Simulation summary

compound & space group & method & energy of mixing from CdHg3STe3 and CdZn3STe3 in the Amm2 structure [meV/atom] \\
\hline
CdZnHg2STe3 & Amm2 & r2SCAN & 3.068 \\